First-principles data

Crystal, Space group, Case, Functional, Effective mass of electrons [m_0]
K3TaO8, I-42m, biaxially strained by -1.6% in the (001) plane, r2SCAN, 1.56